Simulation summary

Br6CsInSr in P312 / r2SCAN+rVV10 / mean energy of the filled bromine 4p states measured from the valence band edge: -0.82 eV
RbAuPuS3 in Cmcm / r2SCAN+rVV10 / mean energy of the filled plutonium 5f states measured from the valence band edge: -1.40 eV / n(S 3p) per atom summed over filled states: 4.6 / mean energy of the filled sulfur 3p states measured from the valence band edge: -2.72 eV
AuBi3S5 in C2/m / r2SCAN+rVV10 / mean energy of the filled sulfur 3p states measured from the valence band edge: -3.48 eV
Cl4CsMnTl in P2_1/m / r2SCAN+U+rVV10 / mean energy of the filled manganese 3d states measured from the valence band edge: -2.48 eV / n(Cl 3p) per atom summed over filled states: 5.6 / mean energy of the filled chlorine 3p states measured from the valence band edge: -1.94 eV
BaGa2Te4 in Cccm / r2SCAN+rVV10 / mean energy of the filled tellurium 5s states measured from the valence band edge: -10.29 eV / n(Te 5p) per atom summed over filled states: 4.5 / mean energy of the filled tellurium 5p states measured from the valence band edge: -1.72 eV
BaCl5MnTl in C2/c / r2SCAN+U+rVV10 / mean energy of the filled manganese 3d states measured from the valence band edge: -2.39 eV / n(Cl 3p) per atom summed over filled states: 5.7 / mean energy of the filled chlorine 3p states measured from the valence band edge: -1.66 eV
C3S2SeY6 in C2/m / DFT (r2SCAN) / mean energy of the filled sulfur 3p states measured from the valence band edge: -3.58 eV
Cl6NaTl2V in C2/m / r2SCAN+U+rVV10 / mean energy of the filled chlorine 3p states measured from the valence band edge: -2.31 eV